We ran r²SCAN on Bi3GaS6 in Cmc21 and found that its magnetization M is 0.00 Bohr magnetons per atom.

We ran r²SCAN on ordered Mg$_{0.25}$Cd$_{0.75}$O in P$\bar{4}$3m and found that its magnetization M is 0.00 Bohr magnetons per atom.